A surface Co atom (bonded to 9 Co, and to I of the adsorbate; 0.1 Å above the adsorbate-free surface's top heavy atom; one of 2 alike) beside intact adsorbed EtI on adsorbate-free Co (0001) facet (coverage 1.19 per nm²) was studied in PBEsol ΔSCF on r2SCAN+rVV10 geometries (remark: its lab check passed, but had no case like this; its calibration, in a metal, may not carry over; at best metastable, as a reacted form is lower; about the mean of a spin-split line), where its E_B(Co 2p3/2) (E_F = 0, calibrated to one experimental line) equals 778.16 eV.